monoclinic hafnium(IV) oxide [P2$_{1}$/c, monoclinic], defect pair of Zr replacing Hf and Zr replacing Hf (ZrHf–ZrHf), charge 0
functional: r2SCAN
average Bader charge of 2 O atoms 1.3 Å from the defect center: -1.36 e
average Bader charge of 2 O atoms 2.8 Å from the defect center: -1.29 e
average Bader charge of 2 O atoms 2.9 Å from the defect center: -1.35 e
average Bader charge of 2 O atoms 3.1 Å from the defect center: -1.35 e
average Bader charge of 2 O atoms 3.3 Å from the defect center: -1.30 e
average Bader charge of 2 O atoms 3.9 Å from the defect center: -1.30 e